Calculated properties

Within RPBE + defect scattering theory, substitutional Cl (Cl_Ni) in the off-centre configuration in Al3Ni [Pnma] (remark: not checked against measurements) is found to have a Δρ_0,avg/c in the dilute limit of 42.7 μΩ cm per at.%.
the formation of [Fe(CH4N2O)(H2O)5]³⁺ from [Fe(H2O)6]³⁺ and CH4N2O in water with loss of H2O (ligand, in any protonation state: urea) was studied in ωB97M-V/SMD//B3LYP-D4 with 12 explicit outer waters (remark: this method missed its lab check; the method's mean absolute error on like measurements is 1.8 log units), where its log K for binding at 25 °C equals 3.2 and its Δ_rG⦵(25 °C) equals -18.0 kJ mol⁻¹.
Within LDA + Kubo-Greenwood on PBEsol geometries, randomly distributed Si_Ti substitutional defects in TiC [Fm-3m] (12.0 defects per 100 lattice sites, i.e. 24% of the Ti sublattice, static lattice, directionally averaged) (remark: not checked against measurements; the extrapolation to zero broadening is over 20% unsure; may be somewhat high, as the method gives the perfect crystal a resistivity too) is found to have a residual (zero-temperature) resistivity of 45.1 μΩ·cm and a ρ_res/c (c = defect concentration) of 3.8 μΩ cm per % of sites.
a slab of hexagonal wurtzite Al0.67Sc0.33N(0001) in contact on both sides with the W-terminated surface of short-circuited WN(0001) electrodes (WN of NiAs structure type constrained to the film's in-plane cell, ordered alloy 8 cationic layers thick with minority cations along zigzag chains, one domain, sharp interfaces) was studied in LDA on r2SCAN+rVV10 geometries (remark: the same calculation in r2SCAN+rVV10 missed its lab check; includes any change in the interface's bonding), where its electron barrier change ΔΦ_n upon polarization switching (away from the electrode minus toward it) equals -0.82 eV.
a free-standing brookite TiO2(100) slab with 6 cation layers (indices referred to a 9.2 × 5.4 × 5.1 Å cell, 1 × (2 N substituting for 3 O) per 28 Å² surface cell on each side) was studied in HSE06 on r2SCAN+rVV10 geometries (remark: not checked against measurements), where its specific surface energy (mean of both faces, relative to the crystal and free NH3 and H2O at 0 K) equals 3.55 J/m^2, its ΔE_rxn for the bare film reacting with NH3 to release H2O, per 3 O exchanged for 2 N (negative = exothermic) equals 4.462 eV, its absolute electrostatic potential energy difference between the vacuum regions on either side of the slab equals 0.00 eV and its shift in bulk-based ionization potential from the bare-slab value (averaged over both surfaces) equals -1.41 eV.
a single gas-phase pair of neutral V and Ag atoms (most stable electronic state found within the spin-unrestricted approach) was studied in scalar-relativistic r2SCAN, where its 2M_S at R = 0.6 Å equals 2, its 2M_S at R = 0.7 Å equals 4, its 2M_S at R = 0.8 Å equals 4, its 2M_S at R = 0.9 Å equals 4, its 2M_S at R = 1 Å equals 4 and its 2M_S at R = 1.1 Å equals 4.
Ca2Hg [Pnma] (geometry optimized at the r²SCAN level, axis convention b < a < c) was studied in r2SCAN + Boltzmann transport with a constant mean free path (remark: not checked against measurements), where its relative resistivity change in a transverse magnetic field (orbital effect, averaged over three axes, B times mean free path of 100 T nm) equals 3.0 %, its relative resistivity change in a transverse magnetic field (orbital effect, averaged over three axes, B times mean free path of 1000 T nm) equals 50 %, its ordinary (orbital) longitudinal magnetoresistance averaged over three axes at a field–mean-free-path product of 100 T nm equals 1.9 % and its ordinary (orbital) longitudinal magnetoresistance averaged over three axes at a field–mean-free-path product of 1000 T nm equals 28 %.
Within r2SCAN meta-GGA, an O atom (bonded to 2 In, 1 Ga and 1 Zn; 3.71 Å from the defect) at interstitial H (charge -1; as a hydroxyl; nearest metals Ga at 2.4 Å, In at 2.6 Å, Zn at 2.9 Å, Ga at 3.1 Å and Ga at 3.3 Å) in In-Ga-Zn oxide (amorphous, 1:1:2 metal atomic ratio) (remark: not checked against measurements; a learned potential made the glass; metals trap two of the electrons, and in HSE06 such forms are almost never as stable as charge +1; includes a lasting rearrangement of the glass; without the cell's charged background, about 0.2 eV higher per unit of positive charge; with the core hole its sign may differ) is found to have an O 1s binding energy shift in the initial-state approximation, relative to the O mean in the pristine film of 0.41 eV and an O 1s binding energy shift without final-state effects, relative to the same atom in the absence of the defect of -0.07 eV.
Within rev-vdW-DF2, a parallel bilayer of SnS2 on GaS in AbbA BcA stacking (sites lettered from the bottom, anions in capitals, strained to a common lattice) (remark: not checked against measurements; sensitive to the choice of valence shells) is found to have a vdW gap d_vdW (atomic plane to atomic plane) of 3.060 Å.
Within r2SCAN+rVV10, polar orthorhombic (Pca21) ZrO2 with Sr on 3.12% of the cation sites and compensating vacancies on 1.56% of the O sites ((111) layer biaxially strained by +1%, one Zr31SrO63 quasirandom cell, no configurational averaging) (remark: not checked against measurements) is found to have a unit-cell dimension a of 5.304 Å, a b-axis length of 5.086 Å and a lattice constant c of 5.122 Å.
Within ωB97M-V/SMD//B3LYP-D4, the aqueous cleavage of the Si-O bond of Si(NH2)(OH)2-OSiH3 (a cluster model of silicon oxynitride) by water (3 further explicit waters, in pure water, associative path) (remark: this method missed its lab check; the change with temperature is unreliable; probably overstates the barrier, as another protonated group would leave first) is found to have a maximum Gibbs energy rise from the reactants or any minimum to a later transition state at 80 °C of 70.9 kJ mol⁻¹, a log10 k (Eyring, per bond, k in s⁻¹, 80 °C, pure water) of 2.4, a maximum Gibbs energy rise from the reactants or any minimum to a later transition state at 160 °C of 83.9 kJ mol⁻¹ and a log10 k (Eyring, per bond, k in s⁻¹, 160 °C, pure water) of 2.8.
Within r2SCAN+rVV10, a substrate-free ZrO2 film 6 cation layers thick, cut parallel to the (101) plane of the tetragonal P42/nmc crystal (hkl for a 3.6 × 3.6 × 5.2 Å cell, adsorbate-free, 1 Zr → Sr substitution + 1 O vacancy per 45 Å² cell, Sr in cation layer 1 from the surface) (remark: not checked against measurements; the k-mesh can miss a band edge) is found to have an IE (dopant-side face) of 6.23 eV, an ionization energy at the surface far from the dopants of 7.02 eV, an electron affinity (E_vac − E_C), near-dopant face of 2.10 eV, an electron affinity of the far surface of 2.89 eV and a theoretical band-gap energy (counting any surface states) of 4.12 eV.